Simulation summary

crystal; case; method; remark; In-Se distance for In with 4 neighbors [Å]
an α-In2Se3-type monolayer of AlInS2Se (S-Al-Se-In-S from the bottom); the polar form is the one with its fourfold metal below, uniform polarization reversal at fixed lattice, at the transition state; r2SCAN+rVV10; not checked against measurements; 2.52